* tungsten molybdenum nitride W4Mo3N7 (space group P-6m2), ordered, space group P-6m2, 7% unlike pairs: revTPSS (remark: doubtful: it includes the strain energy of another functional's geometry) energy relative to the P-6m2 ordering with 21% unlike pairs 11.66 meV atom⁻¹